## grain-boundary diffusion of Te along the Σ11 (113)[1-10] symmetric tilt boundary of fcc Rh
r²SCAN results
remark: this method missed its lab check
energy barrier for migration along [1-10] of the pair formed by Te on a Rh site and a Rh vacancy: 1.25 eV
energy barrier for migration along [33-2] of the pair formed by Te on a Rh site and a Rh vacancy: 2.10 eV